Simulation summary

## wurtzite AlN (P6_3mc, No. 186), gallium–vacancy complex (Ga_Al–V_N), charge 0, spin 1/2, about C1 symmetry, nucleus: N with 4 Al at 1.88 to 1.90 Å, 4.79 Å from the atom with the most spin
HSE06 results
isotropic ¹⁴N hfcc: 16.9 MHz
¹⁴N anisotropic hyperfine constant b (A∥ = a + 2b): 1.75 MHz
quadrupolar coupling constant CQ for nitrogen-14: -0.12 MHz
asymmetry parameter η: 0.15
net unpaired spin inside the atomic Voronoi polyhedron: 0.042 electrons
l = 0 projected spin population in the atom's PAW sphere: 0.006 electrons